Task: estimate the r2SCAN+rVV10 result for the reaction Si-Si + HF → Si-F + H-Si of one molecule with one Si-Si bond in silicon (amorphous, hydrogenated, 10 at.% H, cell formula H12Si108) (at one 2.45 Å bond picked for a low transition state, with the attacked Si bonded to 4 Si, and the leaving Si to 4 Si at angles of 102°, 114° and 118° to the bond, with the molecule beside it, before it reacts) (remark: a learned potential made the glass).
Answer: distance from the attacked Si to the leaving Si 2.44 Å, distance from the attacked Si to the molecule's F 3.46 Å, distance from the molecule's F to the transferred H 0.96 Å and distance from the leaving Si to the transferred H 3.79 Å